Simulation summary

With PET-MAD-S 1.6 (machine-learned potential), we obtain for Sr2Ir3Rh (R-3m) a single-crystal elastic constant C44 of 50.25 GPa, a Poisson's ratio (Hill) of 0.348, a longitudinal wave speed cL in a polycrystal of 4.050 km/s, a transverse elastic wave velocity in the polycrystal of 1.953 km/s and an elastic-constant Debye temperature TD of 244.8 K.

With PBEsol, we obtain for Cr2Co (I4/mmm) a single-crystal elastic constant C44 of 107.0 GPa.

With PET-OMat-S (machine-learned potential), we obtain for PtAu5Ag4 (P4/mmm) a single-crystal elastic constant C44 of 35.81 GPa, a Poisson's ratio (Hill) of 0.404, a longitudinal wave speed cL in a polycrystal of 3.174 km/s, a transverse elastic wave velocity in the polycrystal of 1.274 km/s and an elastic-constant Debye temperature TD of 165.3 K.

Calculations on Na3Ba3AsSb2 (P-62m) with PET-OMat-S (machine-learned potential) yield a single-crystal elastic constant C44 of 20.30 GPa, a Poisson's ratio (Hill) of 0.235, a longitudinal wave speed cL in a polycrystal of 3.417 km/s, a transverse elastic wave velocity in the polycrystal of 2.012 km/s and an elastic-constant Debye temperature TD of 203.7 K.

Calculations on SrCoSi (P4/nmm) with SevenNet-0 (machine-learned potential) (remark: doubtful: it relaxed to a cell whose proportions differ from the given one's by over 8%) yield a single-crystal elastic constant C44 of 17.88 GPa, a Poisson's ratio (Hill) of 0.270, a longitudinal wave speed cL in a polycrystal of 3.859 km/s, a transverse elastic wave velocity in the polycrystal of 2.166 km/s and an elastic-constant Debye temperature TD of 256.6 K.

Calculations on Pb3Sn3S2Se4 (P-3m1) with PBEsol yield a single-crystal elastic constant C44 of 50.10 GPa, a Poisson's ratio (Hill) of 0.265, a longitudinal wave speed cL in a polycrystal of 3.725 km/s, a transverse elastic wave velocity in the polycrystal of 2.107 km/s and an elastic-constant Debye temperature TD of 234.3 K.

Calculations on Ta3Ti2Ru7 (P-3m1) with PET-OMat-S (machine-learned potential) yield a single-crystal elastic constant C44 of 18.29 GPa, an ω_max(Γ) of the simulation cell of 316.4 cm^-1, a Poisson's ratio (Hill) of 0.414, a longitudinal wave speed cL in a polycrystal of 4.929 km/s, a transverse elastic wave velocity in the polycrystal of 1.885 km/s and an elastic-constant Debye temperature TD of 253.4 K.

With SevenNet-0 (machine-learned potential), we obtain for Mn2FePdNi2 (P4mm) (remark: doubtful: it relaxed to a cell whose proportions differ from the given one's by over 8%) a single-crystal elastic constant C44 of 79.80 GPa, a Poisson's ratio (Hill) of 0.319, a longitudinal wave speed cL in a polycrystal of 5.170 km/s, a transverse elastic wave velocity in the polycrystal of 2.664 km/s and an elastic-constant Debye temperature TD of 380.3 K.

Calculations on MoGeO4 (I4_1md) with PET-OMat-S (machine-learned potential) yield a single-crystal elastic constant C44 of 87.42 GPa, a Poisson's ratio (Hill) of 0.291, a longitudinal wave speed cL in a polycrystal of 7.580 km/s, a transverse elastic wave velocity in the polycrystal of 4.112 km/s and an elastic-constant Debye temperature TD of 616.8 K.

With PET-MAD-S 1.6 (machine-learned potential), we obtain for Ba5Mg (P4/mmm) a single-crystal elastic constant C44 of 8.45 GPa, a Poisson's ratio (Hill) of 0.191, a longitudinal wave speed cL in a polycrystal of 2.240 km/s, a transverse elastic wave velocity in the polycrystal of 1.385 km/s and an elastic-constant Debye temperature TD of 117.9 K.

Calculations on RbLi2AcBi2 (C2/m) with SevenNet-l3i5 (machine-learned potential) yield a single-crystal elastic constant C44 of 5.25 GPa, a Poisson's ratio (Hill) of 0.334, a longitudinal wave speed cL in a polycrystal of 1.871 km/s, a transverse elastic wave velocity in the polycrystal of 0.934 km/s and an elastic-constant Debye temperature TD of 94.73 K.

Calculations on MgIr8 (I4/mmm) with SevenNet-0 (machine-learned potential) yield a single-crystal elastic constant C44 of 88.17 GPa, a Poisson's ratio (Hill) of 0.350, a longitudinal wave speed cL in a polycrystal of 4.018 km/s, a transverse elastic wave velocity in the polycrystal of 1.927 km/s and an elastic-constant Debye temperature TD of 262.4 K.